Simulation summary

alpha-alumina, Ni-on-Al substitution (NiAl), charge -2, spin 1/2, about C1 symmetry, nucleus: O with 3 Al at 1.77 to 1.87 Å, 2.37 Å from the atom with the most spin
functional: PBEsol on HSE06 geometries
isotropic ¹⁷O hyperfine coupling a: -1.53 MHz
axial ¹⁷O hyperfine coupling b (A∥ = a + 2b): -1.87 MHz
quadrupole coupling eQVzz/h of ¹⁷O: 2.76 MHz
net spin on the atom (in its Voronoi cell): 0.006 electrons

monoclinic hafnium oxide [P21/c, monoclinic], Bi-on-Hf substitution (BiHf), charge 0, spin 1/2, about C1 symmetry, nucleus: O with 3 Hf at 2.15 to 2.22 Å, 1 Bi at 2.26 Å and 1 O at 2.47 Å, 2.26 Å from the atom with the most spin
functional: HSE
remark: this charge is never the stable one
isotropic ¹⁷O hyperfine coupling a: -59.0 MHz
axial ¹⁷O hyperfine coupling b (A∥ = a + 2b): -22.5 MHz
quadrupole coupling eQVzz/h of ¹⁷O: -2.33 MHz
field-gradient asymmetry η: 0.19
net spin on the atom (in its Voronoi cell): 0.134 electrons
net s spin on the atom (in its PAW sphere): 0.008 electrons

β-Ga2O3 [C2/m], In on Ga's site next to a vacancy of Ga, charge -1, spin 1, on the Ga site with 4 O at a mean 1.84 Å and the Ga site with 6 O at a mean 2.00 Å, about Cs symmetry, nucleus: O with 2 Ga at 1.97 to 1.98 Å, 7.45 Å from the atom with the most spin
functional: PBEsol on HSE06 geometries
isotropic ¹⁷O hyperfine coupling a: -13.5 MHz
axial ¹⁷O hyperfine coupling b (A∥ = a + 2b): -54.1 MHz
quadrupole coupling eQVzz/h of ¹⁷O: -10.6 MHz
net spin on the atom (in its Voronoi cell): 0.749 electrons

monoclinic ZrO2 [P21/c], Pt on Zr's site, charge +1, spin 1/2, about C1 symmetry, nucleus: O with 3 Zr at 2.05 to 2.19 Å, 2.79 Å from the atom with the most spin
functional: HSE
isotropic ¹⁷O hyperfine coupling a: -5.01 MHz
axial ¹⁷O hyperfine coupling b (A∥ = a + 2b): -4.88 MHz
quadrupole coupling eQVzz/h of ¹⁷O: 0.99 MHz
field-gradient asymmetry η: 0.84
net spin on the atom (in its Voronoi cell): 0.027 electrons
net s spin on the atom (in its PAW sphere): 0.001 electrons

HfZrO4 (HZO) [Pc, monoclinic], Ga–Ga complex (GaHf–GaHf), polar orthorhombic phase, Hf and Zr in alternate (001) planes, charge -1, spin 1/2, about C1 symmetry, nucleus: O with 2 Hf at 2.04 to 2.14 Å and 1 Zr at 2.15 Å, 4.92 Å from the atom with the most spin
functional: r²SCAN on HSE06 geometries
remark: this charge is never the stable one; in a test radical the isotropic part was over 25% off the all-electron value
isotropic ¹⁷O hyperfine coupling a: -5.18 MHz
axial ¹⁷O hyperfine coupling b (A∥ = a + 2b): -4.21 MHz